Calculated properties

Pd5TlP in P4/mmm, no. 123 by HSE06 -> computed band gap with spin-orbit coupling 0.00 eV
Ba3Sn4P6 in P21/m, no. 11 by r2SCAN+rVV10 shifted to the HSE06 gap -> computed onset above band gap 0.67 eV, onset of direct absorption at 10 per μm 2.35 eV, direct absorption at 589 nm 3.4 per μm, efficiency of an ideal solar cell 0.5 μm thick by direct absorption 16.8 %
aluminum orthotantalate in I41md, no. 109 by r2SCAN shifted to the HSE06 gap -> refractive index at 589 nm (across c) 2.05, refractive index at 589 nm (along c) 2.14
TiPd9Zn2 in P4/mmm, no. 123 by r2SCAN -> mean Bader basin volume (Ti) 9.4 Å³, mean Bader basin volume (Pd) 15.9 Å³, mean Bader basin volume (Zn) 11.4 Å³
Li2CuW2O8 in P-1, no. 2 by r2SCAN -> shear modulus 53.3 GPa, Young's modulus 134 GPa, Poisson ratio 0.25, density 6.85 g/cm³, hydrostatic bulk modulus 72.2 GPa, universal anisotropy index 1.8
BaMg5Ag2 in Immm, no. 71 by r2SCAN -> colour CIELAB (L*) 89, colour CIELAB (a*) 0.00, colour CIELAB (b*) 3, colour CIELAB (C*) 3
LaYAs in I4/mmm by r2SCAN+rVV10 -> permittivity at 633 nm (ε1) -0.03, permittivity at 633 nm (ε2) 10
LuPu2O4 in Fd-3m, no. 227 by r2SCAN+U -> states at the Fermi level 0.054 per eV per atom